DFT results

- Sn$_2$Sb$_2$Se$_5$ [C2/m, no. 12]: r²SCAN+rVV10 enthalpy of formation -0.32 eV/atom; vs measured: Sn2Sb2Se5 (phase not stated): formation enthalpy -338.6 kJ/mol (298 K, EMF)
- CsPdH4 [P4/mmm]: r²SCAN+rVV10 calculated density 5.26 g/cm3, E$_{compound}$ − E$_{competing}$ phases 71 meV atom⁻¹, energy of cohesion 2.60 eV/atom, electronic density of states at the Fermi level N(E$_F$) 0.07 per eV per atom
- PdSeS [P2$_1$2$_1$2$_1$, no. 19], temperature: 300: Boltzmann equation in PET-MAD, on a structure that the potential relaxed and DFT didn't average lattice thermal conductivity at 300 K from the Boltzmann transport equation with a machine-learned potential 9.90 W/m-K, isotopically pure mean κ$_L$ at 300 K (MLIP, BTE) 10.27 W/m-K, average phonon linewidth as a percentage of frequency at 300 K from a BTE calculation with a machine learning potential (MLP) 0.9 %, κ$_C$/(κ$_P$ + κ$_C$) at 300 K (phonon BTE, ML potential) 1 %, Γ$_{4ph}$/Γ$_{total}$ of heat-carrying modes (300 K, BTE, ML potential) 13 %, phonon mean free path at 50% cumulative lattice thermal conductivity at 300 K (BTE, machine-learning potential) 48.5 nm
- AcOsN$_2$ [P4/mmm, no. 123]: DFT-r2SCAN volume per atom 15.3 Å³/atom
- TbNbRu$_2$ [Fm$\bar{3}$m, no. 225], temperature: 300, doping: 20: DFT-r2SCAN (remark: 4f levels left out) electron conductivity effective mass m*$_c$ (n = 10²⁰ cm⁻³, T = 300 K) 0.15 m_e, complexity factor N$_v$*K* at an electron doping level of 10²⁰ cm⁻³ and T = 300 K 22.7, conductivity effective mass at a hole concentration of 10²⁰ cm⁻³ and 300 K 0.22 m_e, p-type Fermi surface complexity factor N$_v$*K* at 10²⁰ cm⁻³ and 300 K 16.9
- LaPS4 [P42/mnm]: r²SCAN+rVV10 volume per atom 26.0 Å³/atom
- KLiTe [Pnma]: HSE06+D3 enthalpy of formation -1.25 eV/atom
- NiGa [P6/mmm]: DFT-PBEsol ρ(300 K) 7.0 uOhm cm
- KSr3BiO6 [C2]: DFT-r2SCAN calculated density 5.12 g/cm3, E$_{compound}$ − E$_{competing}$ phases 80 meV atom⁻¹, energy of cohesion 4.52 eV/atom
- thallium chloride [Cmcm, no. 63]: DFT-HSE06 calculated minimum direct band gap 3.05 eV; vs measured: TlCl (Pm-3m): smallest direct gap 3.42 eV
- LaRh$_3$C [Pm$\bar{3}$m, no. 221]: DFT-PBEsol ρ(300 K) 27.3 uOhm cm
- CaSnGeO5 [C2/c]: DFT-HSE06 enthalpy of formation -2.15 eV/atom
- NaBa3Cl7 [P63]: r²SCAN+rVV10 maximum thickness-extensional electromechanical coupling k_t² 0.3 %, maximum longitudinal piezoelectric strain coefficient 8.2 pC/N, highest longitudinal piezoelectric stress constant 0.10 C m⁻², highest e$_{31}$,f of a substrate-clamped film 0.18 C m⁻², maximum longitudinal piezoelectric voltage coefficient 107.4 mV m/N, (e$_{31}$,f²/ε)_max 0.4 GPa
- CaPtH2 [P4/mmm]: DFT-r2SCAN net magnetic moment μ 0.00 μB/atom
- Ba$_2$AgAu [Amm2, no. 38]: DFT-PBEsol logarithmic average phonon frequency ω$_{log}$ 7.1 meV, electron–phonon coupling constant times mean square phonon energy 20 meV²
- KNaB$_2$O$_4$ [R3, no. 146]: DFT-r2SCAN calculated density 2.43 g/cm3, energy of cohesion 5.63 eV/atom
- SmPt3B [P4mm]: DFT-r2SCAN r2SCAN plasma frequency 3.92 eV, ρ(300 K) for 8 nm × 8 nm wire from r2SCAN 36.3 uOhm cm, ρ$_{ph}$(77 K) from Ziman's formula with r2SCAN 1.52 uOhm cm, phonon-limited (1/ρ)(dρ/dT) at T = 300 K 0.379 % per K, electron transport lifetime τ$_{tr}$ at 300 K (Drude model, r2SCAN) 36.7 fs, maximum-to-minimum directional resistivity ratio from the r²SCAN functional 1.2
- tantalum diselenide [Fd$\bar{3}$m, no. 227]: DFT-r2SCAN net magnetic moment μ 0.00 μB/atom
- antimony(III) oxyfluoride [P2$_1$2$_1$2$_1$, no. 19]: r²SCAN+D4 calculated density 5.21 g/cm3
- K$_7$Sr$_2$P [P$\bar{3}$m1, no. 164]: DFT-r2SCAN net magnetic moment μ 0.00 μB/atom
- LiZnAl$_2$ [P4/mmm, no. 123]: DFT-PBEsol volume per atom 15.2 Å³/atom
- Ti$_2$CH$_3$ [P$\bar{3}$m1, no. 164], element: Ti: r²SCAN, with a core hole average Ti 2p3/2 binding energy (core-hole method) 454.56 eV, largest Ti 2p3/2 core-level shift between any two sites 0.00 eV
- NaNi2As2 [I4/mmm]: r²SCAN, for the best-conducting or the mean polarisation (remark: above a zero of ε1 at 2.93 eV that is too damped to count) lowest plasmon energy ħω_p (highest-conductivity or averaged polarization) 18.35 eV
- CuAl2-type CuIn$_2$ [I4/mcm, no. 140]: DFT-r2SCAN volume per atom 19.5 Å³/atom
- Sm$_2$WSiO$_8$ [I$\bar{4}$, no. 82]: DFT-r2SCAN volume per atom 12.3 Å³/atom
- CaNi$_4$B$_4$ [P4$_2$/nmc, no. 137]: DFT-r2SCAN modulus of rigidity (G) 71.8 GPa, Young's modulus E 193 GPa
- perovskite Sc$_3$AlN, wavelength: 555, thickness: 200: PBEsol, for the best-conducting or the mean polarisation lowest plasmon energy ħω_p (highest-conductivity or averaged polarization) 0.65 eV, photon energy at which the imaginary part of the interband dielectric function reaches 1 (highest-conductivity polarization or polarization average) 0.84 eV
- LiCuO$_2$ [P2$_1$/c, no. 14]: DFT-HSE06 calculated minimum direct band gap 2.44 eV
- barium titanate [I$\bar{4}$3m, no. 217]: r²SCAN, of the electrons alone, at long wavelengths refractive index n 2.322, birefringence Δn 0.000; vs measured: BaTiO3 (P4mm): refractive index 2.49 (at 514 nm); BaTiO3 (tetragonal, P4mm): size of the birefringence 0.072 (single crystal, at 546.1 nm)
- Ta$_2$WRu [P4/mmm, no. 123]: DFT-PBEsol phonon-limited resistivity along the most conductive direction at 300 K 12.36 uOhm cm, resistivity anisotropy ρ$_{max}$/ρ$_{min}$ 1.12, Ziman resistivity ρ$_e$-ph at T = 77 K 1.91 uOhm cm, phonon-limited (1/ρ)(dρ/dT) at T = 300 K 0.36 % per K, Drude scattering time τ at 300 K 21.5 fs, unscreened plasma energy ħω_p calculated with the PBEsol functional 4.21 eV
- K$_2$PdC$_6$Sb$_2$ [P$\bar{3}$m1, no. 164]: DFT-r2SCAN ρ(300 K) 21.6 uOhm cm
- YCoGe$_2$ [Cmcm, no. 63]: DFT-r2SCAN enthalpy of formation -0.61 eV/atom